DFT results

- Sn2ZrF8 (space group C2/m), sheet, 2 layers: SCAN+rVV10 ionization energy 6.82 eV